Calculations on Ir(MeCp)(cod) adsorbed on Ir(111) precovered with 0.6 (MeCp) per nm² (1.61 nm² cell, cod: 1,5-cyclooctadiene) with r²SCAN+rVV10//rev-vdW-DF2 (remark: the same calculation in rev-vdW-DF2 missed its lab check on clean surfaces) yield an E<sub>ads</sub> (negative if bound) of -1.46 eV. Calculations on a Cl atom (in Cl4Si2; bonded to Si; one of 4 alike) of reacted Si2Cl6 (split into Cl4Si2 (on O) and 2 × Cl (on Mo)) on Mo(110), with half a layer of O in threefold hollows (2×1) (coverage 0.89 per nm²) with RPBE ΔSCF on r²SCAN+rVV10 geometries (remark: not checked against measurements; other products may be lower) yield a Cl 2p3/2 binding energy shift relative to Cl bonded to Si in gas-phase Si<sub>2</sub>Cl<sub>6</sub> (work function of the adsorbate-free surface added) of -1.41 eV. With DD-PBE0 on HSE06 geometries, we obtain for a complex of a C vacancy defect and an O-for-C substitution (Vac<sub>C</sub>–O<sub>C</sub>) in 4H-SiC [#186] (4H polytype, charge -1, spin 1/2, on the hexagonal site of C and the quasi-cubic site of C, about Cs symmetry, nucleus: C with 4 Si at 1.86 to 1.93 Å, 3.91 Å from the atom with the most spin) an A<sub>iso</sub>(¹³C) of 14.5 MHz, a dipolar ¹³C hyperfine coupling constant T (A∥ = a<sub>iso</sub> + 2T) of -0.15 MHz and a Voronoi spin population of the atom of 0.003 electrons. Calculations on an O atom (bonded to 1 In and 3 Zn; to 2 In and 2 Zn without the defect; 2.81 Å from the defect) at an O vacancy (charge 0; the missing O was bonded to 3 In and 1 Ga; nearest metals In at 2.2 Å, Ga at 2.2 Å, In at 2.4 Å, In at 2.8 Å and In at 3.0 Å) in low-density a-InGaZnO<sub>4</sub> model with ρ = 5.53 g·cm⁻³ with DFT-r2SCAN (remark: such values missed their lab check; a learned potential made the glass) yield a NQCC C_Q for ¹⁷O of 3.33 MHz and a η<sub>Q</sub> of 0.37. With DFT-HSE06, we obtain for a complex of a N-for-O substitution and a N-for-O substitution (N<sub>O</sub>–N<sub>O</sub>) in alpha-quartz SiO<sub>2</sub> [#154] (charge -1, spin 1/2, about C1 symmetry, nucleus: N with 2 Si at 1.67 Å, part of the defect and with the most spin) (remark: HSE06, which gave the structure, may spread the hole too far) a smallest-magnitude principal value of the ¹⁴N hyperfine tensor of -10.5 MHz, an intermediate-magnitude principal value of the ¹⁴N hyperfine tensor of -11.3 MHz, a largest-magnitude principal component of the nitrogen-14 hyperfine interaction of 74.6 MHz and a core spin-polarisation contribution to the ¹⁴N Fermi contact term of -28.2 MHz. With DFT-HSE06, we obtain for K migration by the interstitial mechanism in wurtzite ZnO [P63mc] (path: the lowest for long-range travel within one plane, charge +1) (remark: a rival form or path lies close; not checked against measurements) a migration volume ΔV<sub>m</sub> = ∂E<sub>m</sub>/∂P of 4.7 Å³, a dE_m/dε for in-plane biaxial strain, (001) plane (ε > 0 in tension) of -97 meV/%, a (∂E<sub>m</sub>/∂ε)_min over orientations, uniaxial stress along [100], tension positive of -30 meV/% and a highest change in migration barrier per unit tensile strain over all orientations, uniaxial stress along [100] of -22 meV/%. With ωB97M-V//ωB97X-D3(BJ), we obtain for gaseous MgCl(OMe) (name: chloro(methoxo)magnesium) an O 2p character of the orbital vacated on vertical ionization of 76 %, a H 1s character of the orbital vacated on vertical ionization of 15 %, a C 2p character of the orbital vacated on vertical ionization of 6 % and an RMS radius of the vertically ionized orbital of 1.3 angstrom. Calculations on the reaction O-H* + Ru(tmm)(CO)3 → O-Ru(CO)3(tmm·H)* (Ru(tmm)(CO)3 = tricarbonyl(trimethylenemethane)ruthenium) on amorphous Al<sub>2</sub>O<sub>3</sub> surface bearing 7.2 OH groups per nm² (surface cell area 1.11 nm²) with r²SCAN+rVV10 (remark: not checked against measurements; one patch of a glass that a learned potential made; the slab has a lower form) yield a reaction energy with the products still adsorbed, referenced to the separated reactants of -0.45 eV. Calculations on a complex of a H interstitial defect and substitutional Ge (H<sub>i</sub>–Ge<sub>Si</sub>) in diamond cubic Si (total magnetic moment 1 μB for q = 0 and 0 μB for q = -1, metastable configuration at q = 0) with DFT-r2SCAN (remark: one charge is never the lowest (negative U); such values missed their lab check) yield a PL FWHM (0 K, electron capture, initial charge 0) of 0.11 eV and a photoluminescence linewidth at 0 K for recombination of a valence-band hole with the defect in charge state -1 of 0.09 eV. With transition-state theory on optB88-vdW//r²SCAN+rVV10 (no better than guessing on published processes), we obtain for the initial uptake of MoCl5 after the inhibitor C6H6 (100 Pa; a full layer wherever it stays) on bare Mo(110) versus amorphous Si3N4 with 4.3 NH2 and 4.3 NH per nm² (precursor at 10 Pa) (remark: r2SCAN+rVV10 missed its lab check on sticking probabilities; first steps on ideal surfaces, not a film's selectivity; one patch of a glass that a learned potential made; the slab has a lower form; this approach missed its lab check on selectivity; uptake on Mo(110) may be too high; uptake on Si3N4 may be too high) a lg of the substrate-to-substrate uptake rate ratio, Mo(110) divided by Si<sub>3</sub>N<sub>4</sub>, T = 250 °C of 0.0, a lg of the substrate-to-substrate uptake rate ratio, Mo(110) divided by Si<sub>3</sub>N<sub>4</sub>, T = 400 °C of 0.0 and a lg of the substrate-to-substrate uptake rate ratio, Mo(110) divided by Si<sub>3</sub>N<sub>4</sub>, T = 550 °C of 0.3. Calculations on As migration by the interstitial mechanism in monoclinic HfO2 [P21/c] (path: the lowest for long-range travel within one plane, charge -1) with DFT-r2SCAN (remark: not checked against measurements) yield a migration barrier E<sub>m</sub> of 1.78 eV, a migration volume ΔV<sub>m</sub> = ∂E<sub>m</sub>/∂P of 17.4 Å³, a dE_m/dε for in-plane biaxial strain, (001) plane (ε > 0 in tension) of -48 meV/% and a strain sensitivity of the diffusion (migration) barrier, ∂E<sub>m</sub>/∂ε, uniaxial stress along [100], tension positive of -123 meV/%. With DFT-HSE06, we obtain for C on O's site next to a vacancy of O in monoclinic ZrO2 [P21/c] (charge -1, spin 1/2, on the O site with 4 Zr at a mean 2.21 Å and the O site with 3 Zr at a mean 2.09 Å, about C1 symmetry, nucleus: Zr with 5 O at 2.11 to 2.20 Å and 1 C at 2.12 Å, 4.15 Å from the atom with the most spin) (remark: hardly checked against measurements for such a metal; the orbital term is left out, and may be large; the isotropic part lacks core polarization) a Zr-91 spin-dipolar hyperfine constant A<sub>dip</sub> (A∥ = A<sub>iso</sub> + 2A_dip) of -5.15 MHz.